| crystal | system | functional | remark | alloy formation energy referenced to the corresponding InI and InCl sheets [meV per atom] |
|---|---|---|---|---|
| In₄ICl₃ | nanosheet | PET-OMat-S (machine-learned potential) | doubtful: the cell and its end members may not have kept one structure | 26.97 |